{"formula": "TiZr6N6H2", "sg": "R-3m", "xc": "a calculation of the electrons' pair interaction (RPA screening on LDA's bands)", "screened Coulomb parameter N(E_F)⟨W⟩_FS": 0.21}
{"formula": "Zr3Mg4Y", "sg": "Im-3m", "xc": "r2SCAN meta-GGA", "E_f [eV/atom]": 0.07}
{"formula": "Ba4NaGe2ON5", "sg": "P-1", "xc": "r2SCAN meta-GGA", "calculated band gap [eV]": 2.16}
{"formula": "YTiOF5", "sg": "I4mm", "xc": "DD-r2SCANH with spin-orbit coupling", "calculated band gap [eV]": 8.93}
{"formula": "KTP-type TlTiO5As", "xc": "r2SCAN meta-GGA", "theoretical density [g/cm³]": 5.69, "energy relative to the most stable decomposition products [meV per atom]": -38, "cohesive energy [eV/atom]": 5.02}
{"formula": "BiSnPt2", "sg": "P-6m2", "xc": "r2SCAN meta-GGA", "E_f [eV/atom]": -0.42}
{"formula": "Zn2TeS", "sg": "Cm", "xc": "r2SCAN+rVV10", "theoretical density [g/cm³]": 5.15, "energy relative to the most stable decomposition products [meV per atom]": 48, "cohesive energy [eV/atom]": 2.94}
{"formula": "POF3 (phosphoryl fluoride)", "sg": "P-3m1", "xc": "r2SCAN+rVV10", "theoretical density [g/cm³]": 2.48, "energy relative to the most stable decomposition products [meV per atom]": -19, "cohesive energy [eV/atom]": 4.48, "measured": "POF3 (phase not stated): density = 1.7 g/cm³ (at the melting point)"}